First-principles data

formula  space group  system  functional  result
Ru  No. 194  boron atoms inserted at random interstitial positions, 6.2 defects per 100 lattice sites  PBEsol  density of states at the Fermi level 0.78 states/(eV atom)
clean GaAs(001) β2(2×4)  -  reaction GaCl3(g) → GaCl2* + Cl* (dissociative adsorption) at the two atoms of one dimer (bare As and bare As), topmost dimer, cell area 2.55 nm²  r2SCAN+rVV10  r(Ga-As), bond formed, in the product geometry 2.50 Å; r(Cl-As), bond formed, in the product geometry 2.24 Å
gaseous Y(MeCp)2  -  name: bis(methylcyclopentadienyl)yttrium  ωB97M-V//ωB97X-D3(BJ)  Y 5s component of the MO emptied upon vertical ionization 50 %; Y 4d component of the MO emptied upon vertical ionization 34 %; C 2p component of the MO emptied upon vertical ionization 5 %; ionized-orbital character not attributable to occupied free-atom shells (vertical ionization) 11 %; rms radius of the orbital vacated by ionization without geometry relaxation 2.1 Å
4-atom Cu cluster on bare β-Mo2N(001)  -  lowest-energy 2D structure, lying flat  PBEsol  closest Cu···Cu contact within the cluster 2.48 Å; minimum distance to surface N atoms 1.97 Å; sum of the Bader charges of the cluster atoms -0.74 e; Hirshfeld net spin population N↑ − N↓ of the cluster 0.0 μB; cluster/support interaction energy with the isolated cluster kept at its adsorbed geometry (positive for attraction) 10.58 eV